Ga2InP2As in Imm2
functional: DFT-PBEsol
lowest q = 0 optical phonon frequency ν_opt (minus sign if imaginary): 61.11 1/cm

Pb2SSe in Pmn21
functional: MACE-MPA-0 (machine-learned potential)
lowest q = 0 optical phonon frequency ν_opt (minus sign if imaginary): 25.23 1/cm

InCuSe2 in R3m
functional: PET-OMat-S (machine-learned potential)
lowest q = 0 optical phonon frequency ν_opt (minus sign if imaginary): 35.88 1/cm

NbTiSi4 in F222
functional: DFT-PBEsol
lowest q = 0 optical phonon frequency ν_opt (minus sign if imaginary): 183.1 1/cm